Calculated properties

| crystal | space group | functional | remark | result | experiment |
|---|---|---|---|---|---|
| ScYO3 | R-3 | GGA-PBEsol | - | density 4.699 g/cm³; avg. NN distance r$_{NN}$ 2.104 Å; cell parameter a 5.522 Å; c lattice constant 14.60 Å; mean Sc-site bond distance (CN = 6) 2.133 Å | ScYO3 (perovskite, Pnma): density 4.931 g/cm³ (from unit-cell volume) |
| HgB2C8As8 | P-3m1 | rev-vdW-DF2 | without LO-TO splitting | maximum zone-center phonon frequency (no LO-TO splitting) 1253 1/cm | - |